crystal	space group	system	theory	result	experiment
K2O6BrCl	Cm	-	PBE0@PBE	calculated smallest valence-to-conduction band gap at the same k-point 6.116 eV	-
zinc-blende InN	-	-	PBE+SOC	formation energy -0.02 eV/atom	InN (P63mc): formation enthalpy = -4.2 kcal/mol (298 K)
PbZrO3	Pm-3m	at the lattice parameters of PbTiO3	CHGNet 0.3.0 (machine-learned potential)	frequency of the lowest Γ-point optical mode (negative values denote imaginary frequencies) -255.1 cm-1	-
SnGe2Si3N8	Pm	at a pressure of 10 GPa	SCAN	calculated energy band gap 3.13 eV	-
Ta2Ni3Si	P63/mmc	-	DFT (PBE)	average volume per atom 13.0 Å³/atom	-
SnReTeO8	P3m1	-	PBE+D3(BJ)	theoretical density 4.879 g cm⁻³; average nearest-neighbor distance 1.825 angstrom; lattice parameter along the a axis 5.964 angstrom; c 6.193 angstrom; average nearest-neighbor distance at the 4-coordinate Re site 1.758 angstrom	-
LuAuSn	F-43m	+0.8% uniaxial strain along [001]	PBE+D3(BJ)	calculated energy band gap 0.00 eV	-
SnSrHfTiO6	F-43m	-	MACE-MPA-0 (machine-learned potential)	average volume per atom 13.2 Å³/atom	-
L12 LaPd3	Pm-3m	-	PET-OMat-S (machine-learned potential)	compression modulus 107 GPa	-
BaSrZr2O6	P4/mmm	applied [100]–[001] shear of +4.5%	DFT (PBEsol)	energy difference ΔE with respect to the unstrained lattice 7.032 meV/atom; τ 3.495 GPa	-
SrZn2Ge2	I4/mmm	-	optB88-vdW	average volume per atom 21.6 Å³/atom	-
CuPt-ordered Ga2PAs	-	(0001) biaxial strain, ε = +1%	MACE-MPA-0 (machine-learned potential)	frequency of the lowest Γ-point optical mode (negative values denote imaginary frequencies) 74.89 cm-1	-